First-principles data

## trigonal InNb<sub>2</sub>CS<sub>2</sub> (P-3m1)
r²SCAN results
spin polarisation of the current, negative for the minority spin: 0.0 %
lowest plasma frequency of any direction: 1.20 eV
highest plasma frequency of any direction: 5.97 eV
resistivity times mean free path: 16.1 10⁻¹⁶ Ω m²
resistivity times mean free path, along the best axis: 11.2 10⁻¹⁶ Ω m²
resistivity times mean free path, along the worst axis: 132.0 10⁻¹⁶ Ω m²

## cubic NaIrO<sub>3</sub> (Pm-3m)
r²SCAN results
spin polarisation of the current, negative for the minority spin: -62 %
lowest plasma frequency of any direction: 4.49 eV
highest plasma frequency of any direction: 4.49 eV
resistivity times mean free path: 13.3 10⁻¹⁶ Ω m²
resistivity times mean free path, along the best axis: 13.3 10⁻¹⁶ Ω m²
resistivity times mean free path, along the worst axis: 13.3 10⁻¹⁶ Ω m²

## tetragonal YTl<sub>3</sub>O (P4/nmm)
r²SCAN+rVV10 results
spin polarisation of the current, negative for the minority spin: 0.0 %
root-mean-square Fermi velocity: 7.35 10⁵ m/s
lowest plasma frequency of any direction: 1.39 eV
resistivity times mean free path: 19.1 10⁻¹⁶ Ω m²
resistivity times mean free path, along the best axis: 13.3 10⁻¹⁶ Ω m²
resistivity times mean free path, along the worst axis: 161.4 10⁻¹⁶ Ω m²

## Sr3Ge2N2 (P21/m)
PBEsol results
spin polarisation of the current, negative for the minority spin: 0.0 %
ratio of the highest to the middle plasma frequency: 5.2

## Ba2Ni3P3H (P4/mmm)
r²SCAN results
spin polarisation of the current, negative for the minority spin: 0.0 %
lowest plasma frequency of any direction: 0.31 eV
highest plasma frequency of any direction: 5.10 eV
resistivity times mean free path: 14.0 10⁻¹⁶ Ω m²
resistivity times mean free path, along the best axis: 9.4 10⁻¹⁶ Ω m²
root-mean-square Fermi velocity: 4.70 10⁵ m/s

## orthorhombic YRu<sub>2</sub>RhB<sub>2</sub> (Cmmm)
r²SCAN results
spin polarisation of the current, negative for the minority spin: 0.0 %
lowest plasma frequency of any direction: 3.43 eV
highest plasma frequency of any direction: 5.33 eV
resistivity times mean free path: 12.4 10⁻¹⁶ Ω m²
resistivity times mean free path, along the best axis: 8.2 10⁻¹⁶ Ω m²
resistivity times mean free path, along the worst axis: 18.2 10⁻¹⁶ Ω m²

## orthorhombic Nb<sub>3</sub>GaN (Cmcm)
r²SCAN results
spin polarisation of the current, negative for the minority spin: 0.0 %
lowest plasma frequency of any direction: 3.02 eV
highest plasma frequency of any direction: 4.85 eV
resistivity times mean free path: 16.1 10⁻¹⁶ Ω m²
resistivity times mean free path, along the best axis: 10.5 10⁻¹⁶ Ω m²
resistivity times mean free path, along the worst axis: 22.4 10⁻¹⁶ Ω m²

## Li3Pd4Pb (P4/mmm)
PBEsol results
spin polarisation of the current, negative for the minority spin: 0.0 %

## ZrCBr (C2/m)
r²SCAN+rVV10 results
spin polarisation of the current, negative for the minority spin: 0.0 %
root-mean-square Fermi velocity: 7.35 10⁵ m/s
lowest plasma frequency of any direction: 0.52 eV
resistivity times mean free path: 22.3 10⁻¹⁶ Ω m²
resistivity times mean free path, along the best axis: 13.1 10⁻¹⁶ Ω m²
highest plasma frequency of any direction: 5.38 eV

## tetragonal BaNiPH (P4/mmm)
r²SCAN results
spin polarisation of the current, negative for the minority spin: 0.0 %
lowest plasma frequency of any direction: 0.09 eV
highest plasma frequency of any direction: 4.38 eV
resistivity times mean free path: 18.5 10⁻¹⁶ Ω m²
resistivity times mean free path, along the best axis: 12.3 10⁻¹⁶ Ω m²
root-mean-square Fermi velocity: 4.24 10⁵ m/s

## KPd6B2 (P-31m)
r²SCAN results
spin polarisation of the current, negative for the minority spin: 0.0 %
lowest plasma frequency of any direction: 1.96 eV
highest plasma frequency of any direction: 5.98 eV
resistivity times mean free path: 16.4 10⁻¹⁶ Ω m²
resistivity times mean free path, along the best axis: 11.7 10⁻¹⁶ Ω m²
resistivity times mean free path, along the worst axis: 86.4 10⁻¹⁶ Ω m²

## TaNb2Te4 (P21/m)
r²SCAN+rVV10 results
spin polarisation of the current, negative for the minority spin: 0.0 %
root-mean-square Fermi velocity: 2.51 10⁵ m/s
lowest plasma frequency of any direction: 0.54 eV
resistivity times mean free path: 44.6 10⁻¹⁶ Ω m²
resistivity times mean free path, along the best axis: 16.9 10⁻¹⁶ Ω m²
resistivity times mean free path, along the worst axis: 347.3 10⁻¹⁶ Ω m²